Simulation summary

| Formula | Case | Theory | Remark | C_Q (e²qQ/h) of ⁶⁷Zn [MHz] |
|---|---|---|---|---|
| amorphous Ga-Zn oxide (Ga:Zn = 1:5) | Zn atom (bonded to 4 O at 1.92 to 2.12 Å), defect-free, quenched sample 6 | HSE06 on r²SCAN geometries | such values missed their lab check; a learned potential made the glass | 26.9 |